WC gives I substituting for Te in NiAs-type PdTe (on 1 of 16 sublattice sites) a DOS near E_F (about ±0.4 eV) of 0.524 states/eV per atom.
PET-OMAD-S (machine-learned potential) predicts that Ba2Sr2SeTe3 (space group Cmmm) has a bulk modulus B_0 of 35 GPa.
PET-OMat-S (machine-learned potential) predicts that InAl3P3As (space group Pm) has a shear modulus (VRH average) of 40.21 GPa, a modulus of elasticity (Hill average) of 101.7 GPa, a Hill-averaged Poisson ratio of 0.264, a Vickers hardness predicted by an empirical model of 6.072 GPa, a polycrystalline longitudinal sound velocity of 6.154 km/s and an aggregate shear-wave velocity V_S of 3.484 km/s.
DFT (r2SCAN) predicts that HfZr2N (space group R-3m) has a theoretical E_g of 0.00 eV.
hybrid DFT (HSE06) gives Al8C2S7O (space group Cm) a V/N of 18.6 A^3/atom.
DFT (LDA) predicts that the (10-11) surface plane of Hf3N2 (space group R-3c) (t_film = 9.1 Å) has a vacuum work function of 2.94 eV.
rev-vdW-DF2 gives a 2D sheet of VSn2Se6 (space group P-31m) (2-layer slab) a vacuum work function of 5.89 eV.
DFT (LDA) predicts that a neutral La vacancy in La2NiZnO6 (space group C2/m) (40-atom cell, from the pure elements) (remark: doubtful: it includes the strain energy of another functional's geometry) has a formation energy of 12.97 eV.
PET-OMAD-S (machine-learned potential) gives Ta substituting for W in WZnAl2 (space group I-4m2) (on 1 of 9 sublattice sites) a substitutional energy of -0.39 eV.
MACE-MPA-0 (machine-learned potential) predicts that La2Pd6P (space group R-3m) (remark: without LO-TO splitting) has a highest optical phonon frequency at Γ of 324 cm^-1.
DFT (r2SCAN) gives Zr substituting for Sc (site 2 of 3) in Sc5GaN6 (space group C2/m) (on 1 of 15 sublattice sites) a lattice constant a of 5.480 Å, a lattice constant b of 9.501 Å, a c of 5.478 Å, a doped-site bond distance d_avg, averaged over the 6 nearest neighbours of 2.226 Å and a ΔV_atom/V_atom of 0.282 %.
DD-r2SCANH predicts that Ba substituting for Sr in LiSrBi (space group Pnma) (on 1 of 8 sublattice sites) has a theoretical maximum bandgap in the neighbourhood of the Fermi energy of 1.322 eV and a theoretical energy separation between the highest filled and lowest empty states of 1.322 eV.
DFT (r2SCAN) predicts that O substituting for C in Ta2Mo2CN (space group P-3m1) (1 in 4) has a DOS near E_F (about ±0.4 eV) of 0.593 states/eV per atom.
DFT (r2SCAN) predicts that the neutral O interstitial in VPt14Zn (space group P4/mmm) (32-atom cell, chemical potentials of the pure elements) has a formation energy of 2.10 eV.
r2SCAN+rVV10 predicts that In substituting for Ge in YMnGeO5 (space group P-1) (on 1 of 4 sublattice sites) (remark: doubtful: it includes the strain energy of another functional's geometry) has a substitutional energy of 1.66 eV.
DFT (r2SCAN) predicts that Ni3AuInBi (space group P3m1) has a V/N of 15.6 A^3/atom.
DFT (r2SCAN) predicts that the (1 0 1) surface plane of BaLa2O2 (space group I4/mmm) (t_film = 4.1 Å) has an electron affinity of 2.05 eV.
hybrid DFT (HSE06) predicts that Rb2HOCl (space group P2_1/m) has a theoretical E_g of 5.13 eV.
r2SCAN+SOC gives the (10-10) surface of WMoC (space group P-3m1) (7.9 Å film) a vacuum work function of 3.85 eV.
HISS predicts that the (10-10) surface plane of La3NiSn (space group P6_3/mmc) (t_film = 19.2 Å) has a theoretical E_g of 0.00 eV.
hybrid DFT (HSE06) gives a neutral S vacancy in MgZnSSe (space group P63mc) (32-atom cell) a theoretical maximum bandgap in the neighbourhood of the Fermi energy of 2.548 eV and a theoretical energy separation between the highest filled and lowest empty states of 2.548 eV.
LAK gives the (1 0 0) surface plane of GaB4As5 (space group Imm2) (t_film = 5.2 Å) (remark: doubtful: it includes the strain energy of another functional's geometry) an E_surf of 1.16 J/m².
DFT (r2SCAN) predicts that Na2PtS2 (space group Immm) (remark: doubtful) has an electron effective mass m* of 0.42 m_0.
DFT (r2SCAN) gives YZrZn (space group Cmcm) a DOS near E_F (about ±0.4 eV) of 0.772 states/eV per atom.
DFT (PBEsol) gives a neutral Cu-on-Se antisite in KCuSe (space group P6_3/mmc) (24-atom cell, chemical potentials of the pure elements) (remark: doubtful) a formation energy of 4.23 eV.
r2SCAN+D3(BJ) gives the neutral F interstitial in Nb2WMoSe8 (space group P-6m2) (periodic cell with 36 atoms) a DOS near E_F (about ±0.4 eV) of 0.243 states/eV per atom.
vdW-DF-cx predicts that Lu substituting for Y (7-fold site) in Y4Ir2Pd (space group R-3m) (on 1 of 16 sublattice sites) (remark: doubtful: it includes the strain energy of another functional's geometry) has a substitutional energy of -0.13 eV.
hybrid DFT (HSE06) predicts that BaMgO2 (space group P4/nmm) has a theoretical E_g of 4.17 eV.
SG4 predicts that a 2D sheet of HgTeCl has an ionisation energy of 5.26 eV.
DFT (LDA) predicts that the (1 1 0) surface plane of CaAg2TeSe4 (space group Imma) (t_film = 11.3 Å) (remark: doubtful: it includes the strain energy of another functional's geometry) has an E_surf of 0.42 J/m².
DFT (r2SCAN) gives Sr substituting for Mo in A15 Mo3Ge (on 1 of 24 sublattice sites) a DOS near E_F (about ±0.4 eV) of 0.494 states/eV per atom.
hybrid DFT (HSE06) predicts that a (10-10)-oriented film of MgCd3Zn2S6 (~12 Å slab cut parallel to {11-20} of the hexagonal parent structure, with Se occupying the outermost S sites) has an ionisation energy of 6.78 eV.